DFT results

Crystal & Symmetry & System & Method & Remark & r2SCAN final-state (FS) energy of CH$_{4}$ split into neighbouring adsorbates [eV] \\
\hline
PtNbSi & Pnma & (210) facet & r2SCAN & on (210), C next to Nb, H to Nb and Si & 0.33 \\
PrAuGa2 & R-3m & (02-21) surface & r2SCAN & on (02−21), C next to Pr, H to Ga and Pr & -0.02 \\